Computed values

[GGA-PBEsol] FePt2Ni8 (C2/m), (100) surface, 6.2 Å film: average nearest-neighbor distance = 2.415 Å, film thickness (nucleus to nucleus) = 5.335 Å, shortest interatomic distance d_min = 2.371 Å
[r²SCAN] YPt2Cu(100) surface (I4/mmm), 6.1 Å slab: average nearest-neighbor distance = 2.779 Å, film thickness (nucleus to nucleus) = 4.509 Å, shortest interatomic distance d_min = 2.719 Å
[GGA-PBEsol] PtFeO2, film, in (11-20) orientation,, ~8 Å thick, indexed on the ordered crystal's axes, outermost Fe replaced by Cr: average nearest-neighbor distance = 1.910 Å, separation of the outermost nuclei along the surface normal = 6.997 Å, nearest-neighbour distance from a substitution site to the rest of the slab = 1.867 Å
[r²SCAN] MgPd2Cu(110) surface (Fm-3m), 4.3 Å slab: average nearest-neighbor distance = 2.574 Å, film thickness (nucleus to nucleus) = 2.651 Å, shortest interatomic distance d_min = 2.544 Å
[r²SCAN] HfPo(10-10) surface (P63/mmc), 6.4 Å slab: average nearest-neighbor distance = 3.016 Å, film thickness (nucleus to nucleus) = 5.504 Å, shortest interatomic distance d_min = 3.005 Å
[r²SCAN] Hf4RuZn3(110) surface (P4/mmm), 9.2 Å slab: average nearest-neighbor distance = 2.773 Å, film thickness (nucleus to nucleus) = 7.177 Å, shortest interatomic distance d_min = 2.630 Å
[r²SCAN] MgNi5P2(010) surface (Immm), 9.6 Å slab: average nearest-neighbor distance = 2.230 Å, film thickness (nucleus to nucleus) = 8.465 Å, shortest interatomic distance d_min = 2.093 Å
[HSE] MoSi2O6 (C2/c), (001) surface, 9.7 Å film: average nearest-neighbor distance = 1.636 Å, film thickness (nucleus to nucleus) = 10.14 Å, shortest interatomic distance d_min = 1.514 Å
[r²SCAN+D3(BJ)] TiSnPtS6 (R3), two-dimensional crystal, 3 ML: average nearest-neighbor distance = 2.411 Å, separation of the outermost nuclei along the surface normal = 14.34 Å, mean interlayer spacing ⟨d⟩ = 5.778 Å
[GGA-PBEsol] Pb4CdTe5, film, in (100) orientation,, thickness ≈ 8 Å, indexed as {322} in the underlying cubic cell, S substituted for the outermost Te: average nearest-neighbor distance = 2.838 Å, separation of the outermost nuclei along the surface normal = 6.228 Å, nearest-neighbour distance from a substitution site to the rest of the slab = 2.572 Å
[GGA-PBEsol] Ga3AlPSb3, (11-20) film, about 8 Å thick (on the ordered crystal's own axes), with Bi for the outermost Sb: average nearest-neighbor distance = 2.534 Å, separation of the outermost nuclei along the surface normal = 7.341 Å, nearest-neighbour distance from a substitution site to the rest of the slab = 2.668 Å
[r²SCAN] Ca2AgGaN(001) surface (P21/m), 14.7 Å slab: average nearest-neighbor distance = 2.329 Å, film thickness (nucleus to nucleus) = 12.41 Å, shortest interatomic distance d_min = 1.923 Å